First-principles data

| crystal | system | functional | remark | nuclear quadrupole coupling constant C_Q of ¹⁷O [MHz] |
|---|---|---|---|---|
| low-density a-InGaZnO4 (ρ = 5.53 g/cm³) | O atom (bonded to 2 In and 1 Ga; 2.72 Å from the defect) at an O vacancy holding two H (charge 0; as two H on metals; the missing O was bonded to 4 In; nearest metals In at 2.1 Å, In at 2.3 Å, In at 2.3 Å, In at 2.5 Å and Zn at 3.5 Å) | LAK on r2SCAN geometries | such values missed their lab check; a learned potential made the glass; the structure isn't a minimum in HSE06 | 4.93 |